one-shot HSE06 on r2SCAN+rVV10 orbitals and geometries gives a free-standing (100) film of 6 cation layers cut from brookite (Pbca) TiO2 (indexed on a 9.2 × 5.4 × 5.1 Å cell, with 1 × (O replaced by 2 Cl) on each face per 28 Å² cell) (remark: not checked against measurements; one-shot gaps come out too wide in this compound; the k-mesh can miss a band edge) an electron affinity measured from the bulk E<sub>C</sub> to the mean of the two surface vacuum levels of 5.05 eV.

PBE0-D3(BJ)//ωB97X-D3(BJ) gives Cl atom elimination from ZrCl<sub>3</sub>(NH<sub>2</sub>) upon gas-phase electron capture to leave the ZrCl<sub>2</sub>(NH<sub>2</sub>)⁻ anion (remark: not checked against measurements) a thermochemical threshold E<sub>th</sub>(0 K) of 4.18 eV.

r2SCAN+rVV10 predicts that an inhibitor layer of benzotriazole (bound by benzotriazole → C6H5N3*) on clean W(110) (1.48 nm² supercell) (remark: this method missed its lab check on layers' densities and losses; sensitive to the site) has a reaction energy per added molecule from 0 to 0.7 per nm² of -6.11 eV, a reaction energy per added molecule from 0.7 to 1.3 per nm² of -6.31 eV, a reaction energy per added molecule from 1.3 to 2 per nm² of -4.88 eV and a reaction energy per added molecule from 2 to 2.7 per nm² of -2.60 eV.

harmonic transition-state theory on RPBE//rev-vdW-DF2 gives the reaction cyclo[C(CF3)CHC(CF3)OSiHO]* → SiHOC(CF3)(CHC(CF3)(O))* on Rh(111) a lg(k<sub>fwd</sub>/s⁻¹) at 200 °C of 7.5, a lg(k<sub>fwd</sub>/s⁻¹) at 300 °C of 8.4, a lg(k<sub>fwd</sub>/s⁻¹) at 400 °C of 9.1 and a log10 k<sub>r</sub> (s⁻¹) for the reverse reaction at 300 °C of 12.1.

DD-RSH-CAM predicts that B on Sn's site in rutile SnO2 in P42/mnm (remark: the host's gap may be too wide; this method missed its lab check) has a charge-state transition level (+3/+2) referenced to the VBM of 1.58 eV, a charge-state transition level (+3/+2) under the CBM of 2.56 eV, a charge-state transition level (+2/0) referenced to the VBM of 2.13 eV, a charge-state transition level (+2/0) under the CBM of 2.01 eV, a charge-state transition level (0/-1) referenced to the VBM of 2.68 eV and a charge-state transition level (0/-1) under the CBM of 1.47 eV.

LDA on PBEsol geometries gives randomly located oxygen interstitial defects (O_i) in Ta in Im-3m (concentration of 12.0 per 100 host sites) a g(E<sub>F</sub>), electronic density of states per atom at the Fermi level of 0.82 states/(eV atom).

rev-vdW-DF2 gives Mo(321) with adsorbed BH<sub>2</sub>Br (remark: some starts fell apart, so it may be short-lived) a shortest adsorbate-to-substrate B–Mo bond distance of 2.26 Å, a shortest adsorbate-to-substrate H–Mo bond distance of 1.97 Å, a shortest adsorbate-to-substrate Br–Mo bond distance of 2.71 Å, a d_B–H of the adsorbed species of 1.27 Å and a d_B–Br of the adsorbed species of 2.19 Å.

ωB97X-D3(BJ) gives gaseous W(PF3)2⁺ (quartet, cation of: bis(trifluorophosphine)tungsten) (remark: a ground state's spin is unsure) a center-to-ligand W-P separation of 2.304 Å and a θ(P–W–P) of 87 deg.

HSE06 (partly with r2SCAN force constants) + T-matrix and Boltzmann transport predicts that a substitutional fluorine impurity in diamond cubic Si in Fd-3m (charge 0, spin moment 1 μ<sub>B</sub>, F off-site after relaxation, vacancy–interstitial-like geometry) (remark: the same calculation in r2SCAN missed its lab check; leaves out scattering by the defect's spin or reorientation; rough, as its spin state depends on the k-points; rough, as an atom is too loosely held to be harmonic) has a defect density threshold for 10% suppression of κ<sub>ph</sub> at T = 300 K of 1.3e+18 cm^-3 and a defect density threshold for 50% suppression of κ<sub>ph</sub> at T = 300 K of 2.6e+19 cm^-3.

optB88-vdW//r2SCAN+rVV10 gives the reaction Si2Cl6 → SiCl3* + SiCl3* on pristine (100) surface of TiN (1.16 nm² supercell) (remark: not checked against measurements) a ΔE<sub>r</sub> for forming the adsorbed products from the non-interacting reactants, with the surface annealed of -3.15 eV.

ωB97M-V/SMD//B3LYP-D4 predicts that the breaking of the Si-Ge bond in a cluster model of SiGe, Si(SiH<sub>3</sub>)<sub>2</sub>(OH)-GeH<sub>3</sub>, on reaction with HF in the aqueous phase (plus 3 explicit H2O, etchant conc. 1 M, proceeding associatively) (remark: this method missed its lab check) has a reactant complex (RC) electronic energy relative to infinitely separated reactants of -33.6 kJ mol⁻¹, an electronic energy of TS1 (Si–F bond formation and 2 H transfers) relative to the separated reactants of 0.9 kJ mol⁻¹, an E<sub>el</sub>(INT1, adduct) − E<sub>el</sub>(separated reactants) of -8.1 kJ mol⁻¹, an electronic energy of the second transition state (Si–Ge bond breaking) with respect to the isolated reactants of 17.2 kJ mol⁻¹, an electronic energy change from the isolated reactants to the second intermediate (bond cleaved, center bearing a new group) of 16.2 kJ mol⁻¹ and a ΔE<sub>el</sub> for separated reactants → TS3 (2 H transferred) of 27.0 kJ mol⁻¹.

DFT (PBEsol) gives the band of the skeletal bend at OH bonded to three In (mixed with the skeletal bend at In bonded to six O; one mode per cell) at the reacting site after the step O-H* + HfCl4 → O-HfCl3* + HCl on hydroxylated bixbyite In2O3(111), with 3.4 bridging OH per nm² (1.8 nm² cell) (remark: such values missed their lab check in r2SCAN+rVV10; the product may have lower forms; less sure, as it couples to atoms that were held) a harmonic vibrational wavenumber ν̃ of 395 cm^-1.